{"formula": "chalcopyrite zinc silicon phosphide", "sg": "I-42d, no. 122", "case": "ε_biax = -0.8% in the (001) plane", "xc": "r²SCAN", "remark": "doubtful", "electron band mass [m₀]": 0.32, "experimental value": "unstrained ZnSiP2 (I-42d): electron mass 0.11 m_e (300 K, Hall effect)"}
{"formula": "Fe2K6O5", "sg": "Cm, no. 8", "case": "[001] axis strained uniaxially by +0.8%", "xc": "r²SCAN", "electron band mass [m₀]": 0.93}
{"formula": "delafossite copper indium oxide", "case": "[0001], [11-20] shear strain component = +3.38%", "xc": "PBEsol+D3", "remark": "doubtful: the gap is so narrow that the bands may be inverted", "electron band mass [m₀]": 0.45}
{"formula": "C22H12N2O2S", "sg": "P-1, no. 2", "case": "at 4 gigapascals", "xc": "rev-vdW-DF2", "remark": "doubtful", "electron band mass [m₀]": 4.14}